First-principles data

- ordered MgS₀.₅Se₀.₂₅Te₀.₂₅ [Imma, #74], Imma site ordering, fraction of unlike pairs = 46%: PBEsol formation energy per atom -1.2 eV per atom
- Pb₂FeTaO₆ (lead iron tantalate) [Fm3̄m, #225]: PBE+U formation energy per atom -2.2 eV per atom
- lead zirconium tin oxide Pb₃ZrSn₂O₉ [P3̄m1, #164]: r²SCAN+rVV10 formation energy per atom -2.0 eV per atom
- intermetallic MoRe₃ [P6̄m2, #187]: PBEsol formation energy per atom 0.1 eV per atom
- InGa2Sb3 [Imm2]: revPBE+D3(BJ) (remark: doubtful: it includes the strain energy of another functional's geometry) formation energy per atom -0.1 eV per atom
- BaTiO₃ (barium titanate) [Amm2, #38]: PBEsol formation energy per atom -3.2 eV per atom [measured: BaTiO3 (P4mm): formation enthalpy = -1659.8 kJ/mol, or -3.4405 eV/atom (298 K)]
- rubidium silver fluoride RbAgF₃ [I4/mcm, #140]: PBE formation energy per atom -1.9 eV per atom
- intermetallic WTa₆ [Fmmm, #69]: PET-OMat-S (machine-learned potential) formation energy per atom 0.0 eV per atom
- ordered In₀.₄Ga₀.₆P₀.₂As₀.₈ [R3m, #160]: PET-MAD-S 1.6+D3(BJ) (machine-learned potential) formation energy per atom -0.4 eV per atom
- B2 PdMn [Pm3̄m, #221]: MACE-MPA-0 (machine-learned potential) formation energy per atom -0.2 eV per atom
- SrPbTi2O6 [I-42m]: SevenNet-0 (machine-learned potential) formation energy per atom -2.8 eV per atom
- Ge1 Li2 Te6 W1 [R3, #146]: rev-vdW-DF2 (remark: doubtful: it includes the strain energy of another functional's geometry) formation energy per atom -0.1 eV per atom
- GeY2Te4 [I-4m2]: PBE formation energy per atom -1.0 eV per atom
- BAs (boron arsenide) [P6̄m2, #187]: r2SCAN (remark: doubtful: it includes the strain energy of another functional's geometry) formation energy per atom 0.3 eV per atom
- vanadium tantalum selenide VTaSe₄ [P6̄m2, #187]: r2SCAN (remark: doubtful: it includes the strain energy of another functional's geometry) formation energy per atom -0.8 eV per atom
- lithium manganese nickel oxide Li₃MnNi₂O₆ [C2/m, #12]: PBE+U formation energy per atom -1.8 eV per atom